At the r2SCAN-L level, fluorite AmO2 (remark: doubtful) shows a calculated E_gap of 0.00 eV.